DFT results

At the transition-state theory on r2SCAN+rVV10 (no better than guessing on published processes) level, the initial uptake of tetrakis(ethylmethylamido)hafnium after the inhibitor pyridine (100 Pa; a layer with a one-molecule gap in each cell wherever it stays) on Cu(111) (clean) vs. a-SiO₂ (4.1 OH nm⁻²) (P_prec = 10 Pa) (remark: this method missed its lab check on sticking probabilities; first steps on ideal surfaces, not a film's selectivity; one patch of a glass that a learned potential made; the slab has a lower form; this approach missed its lab check on selectivity; uptake on Cu(111) is rough; uptake on SiO2 may be too high) shows a log10 of the ratio of the uptake rate on Cu(111) to that on SiO₂ at 150 °C of -15.8, a log10 of the ratio of the uptake rate on Cu(111) to that on SiO₂ at 250 °C of -14.4 and a log10 of the ratio of the uptake rate on Cu(111) to that on SiO₂ at 350 °C of 0.0.